Calculated properties

DFT (r2SCAN) predicts that CoAl6Si2 in No. 189 has a formation energy of -0.11 eV per atom.
DFT (PBEsol) predicts that Ca6AuAg in No. 139 has a formation energy of -0.27 eV per atom.